Simulation summary

* beta-LiAg in No. 221, Fuchs–Sondheimer p = 0, no grain-boundary scattering, averaged over orientations: r²SCAN + a Boltzmann size-effect model (remark: not checked against measurements; its bulk resistivity comes from a calculation that missed its lab check) square-wire resistivity at 295 K (5 nm wide) 27.4 μΩ cm, square-wire resistivity at 295 K (10 nm wide) 17.5 μΩ cm, square-wire resistivity at 295 K (20 nm wide) 12.4 μΩ cm, square-wire resistivity at 295 K (50 nm wide) 9.38 μΩ cm